Computed values

Calculations on MgNb4VO12 (space group P1, triclinic) with r2SCAN+U yield a net magnetic moment of 0.00 μB per atom.